r2SCAN+D3(BJ)-ATM gives the (11-20) surface of CsNaCd2Sb2 (space group P-3m1) (7.3 Å film) a surface energy of 0.5 J/m².

HSE06 predicts that Zn6HgMgS4Se4 (space group Fmm2, no. 42) has a volume of 23 Å³ per atom.

rMS-RPBEl predicts that a (100) slab of ZnCd2SeTe2 (space group Cmc21, no. 36) (6.6 Å thick) has an ionization potential of 5.5 eV.

PBEsol gives a neutral Vac_Pd center (site 3 of 5) in Pd14CrV (space group P4/mmm, no. 123) (32-atom cell, μi = μi(pure element)) (remark: doubtful) a formation energy of 1.8 eV.

SevenNet-0+D3(BJ) (machine-learned potential) gives Zn12SbAs7O24 (space group P1) a formation energy of -1.4 eV per atom.

PBEsol+DMFT predicts that V3Zr2Hf3N8 (space group R3m, no. 160) has a largest lasting moment of a d shell in the paramagnet of 1.934 μB and a largest instantaneous moment of a d shell of 2.427 μB.

HSE06 gives a Cl_S center (site 1 of 3) in ordered ZnS0.5Se0.5 (space group Cm, no. 8) (1-in-9 replacement) (remark: doubtful: it includes the strain energy of another functional's geometry) a substitution energy of 1.9 eV.

HLE17 gives Fe3MgO5 (space group Cmcm, no. 63) (remark: not the ground state) a calculated band gap of 0.0 eV.

PBEsol predicts that a (010) slab of HgK2Te2 (space group C2/m, no. 12) (10.6 Å thick) has a mean distance to the nearest neighbour of 2.951 Å, a distance between the film's outermost nuclei of 7.107 Å and a shortest distance between two atoms of 2.602 Å.

TM gives Rb replacing K in cubic perovskite KVF3 (1 in every 8 substituted) (remark: not the ground state) a net spin moment of the cell of 24 μB and a largest spin moment on one atom of 2.658 μB.

PBEsol gives a (001) slab of HgTl2SiTe4 (space group I-42m, no. 121) (7.0 Å thick) a work function of 5.0 eV.

PBEsol gives a (311) slab of SnRa2 (space group Fm-3m, no. 225) (10.2 Å thick) a surface energy of 0.5 J/m².